Calculated properties

iodosyl sulfate (#15) was studied in r²SCAN+rVV10, where its volume per atom equals 15.9 Å³ per atom.
Within hybrid DFT (HSE06), rock-salt CrN (Fm-3m) is found to have a magnetic moment of 0.00 μ_B/atom.
10^19 cm⁻³ Be-doped CuGaSe₂ from growth at 490 °C, Cu share 1 and anion share 1 was studied in VASP (PBEsol with hybrid band edges) (remark: in holes, at the solubility limit), where its log10 of the maximum achievable doping in cm⁻³ equals 16.93.
Within VASP (PBE), the cation-first Ga₂In₂AsSb₃/InAs interface with InAs under +0% strain (remark: positive if it keeps its carrier in the second material) is found to have an offset between the valence band maxima of -0.498 eV and a conduction-band discontinuity ΔE_C of 0.344 eV.
Within DFT (r2SCAN), CrNiSi₂ (#4) is found to have a maximum local magnetic moment of 0.37 μ_B, a J_s of 0.00 T, a spin polarization ratio at the Fermi energy (absolute value) of 0.0 % and an E(lowest non-FM order) − E(FM) of -45.4 meV per magnetic atom.
Within r²SCAN+rVV10, the (110) surface of CsCuO (Cmcm) is found to have a valence band maximum below the vacuum level of 1.63 eV.
Within DFT (r2SCAN), the (001) facet of SrB₂C₂ (#127) (alternative slab cut) is found to have a γ_surf of 1.69 J m-2.
Within DFT (r2SCAN), Ba₂ZnSb₂ (#72) is found to have a formation energy per atom of -1.08 eV per atom.